the β-AlIn0.25Ga0.75O3/β-Ga2O3 heterojunction, coherently strained to (010)-oriented β-Ga2O3 was studied in a dielectric-dependent hybrid + spin-orbit coupling, where its electron barrier from the first layer into the second equals -0.623 eV, its computed first layer's gap equals 5.733 eV and its computed second layer's gap equals 5.041 eV.